First-principles data

When a Mo vacancy defect (Vac_Mo) in tetragonal MoSi2 (I4/mmm) is calculated with PBEsol + transition-state theory with r2SCAN vibrations (remark: the same calculation in r2SCAN missed its lab check on diffusion in compounds; a lower path may exist; uses lower magnetic states in which it wasn't relaxed; an unusually large prefactor, for which the harmonic approximation is untested), the base-10 logarithm of the c-axis defect diffusivity in cm²/s at 300 °C is -61.1.
When the reaction Al(CH3)3F* + RuF4* → Al(CH3)2F* + Ru(CH3)F4* on Al/Ru-terminated RuAl(110) is calculated with optB88-vdW//rev-vdW-DF2 (remark: the same calculation in rev-vdW-DF2 missed its lab check; a bond is so stretched that an adsorbate may be little more than its pieces; the path may not begin at the reactant's pose; further bonds break past the saddle), the E_a relative to separately adsorbed reactants is 0.85 eV.
When an O atom (bonded to 2 In and 1 Ga; 3.39 Å from the defect) at interstitial H (charge +1; as a hydroxyl; nearest metals In at 2.6 Å, Ga at 2.7 Å, In at 2.7 Å, In at 2.9 Å and In at 3.0 Å) in amorphous In-Ga-Zn oxide (In:Ga:Zn = 3:1:1) is calculated with r²SCAN (remark: not checked against measurements; a learned potential made the glass; without the cell's charged background, about 0.2 eV higher per unit of positive charge; with the core hole its sign may differ), the initial-state O 1s binding energy relative to the average for oxygen in the defect-free film is 0.53 eV and the O 1s binding energy shift in the initial-state approximation, relative to the same atom without the defect is 0.30 eV.
We ran HSE06 on r2SCAN geometries on an O atom (bonded to 2 Ga and 1 Zn; 2.72 Å from the defect) at an O vacancy holding one H (charge -1; as H on metal; the missing O was bonded to 2 Ga and 2 Zn; nearest metals Ga at 1.8 Å, Zn at 2.1 Å, Zn at 2.1 Å, Ga at 2.4 Å and Ga at 3.3 Å) in amorphous Ga-Zn oxide (Ga:Zn = 2:1) (remark: such values missed their lab check; a learned potential made the glass; metals trap two of the electrons; includes a lasting rearrangement of the glass) and found that its ¹⁷O quadrupolar coupling constant C_Q is 5.32 MHz.